Simulation summary

Compound  Symmetry  Theory  Calculated band gap [eV]
SbOBr  P4/nmm, no. 129  HSE03  2.19